Calculations on PdPtGeSi [Pmn21] with LAK (remark: doubtful: it includes the strain energy of another functional's geometry) yield an excess enthalpy over a mechanical mixture of Pmn21 Pd<sub>2</sub>GeSi and Pmn21 Pt<sub>2</sub>GeSi of -24.96 meV/atom.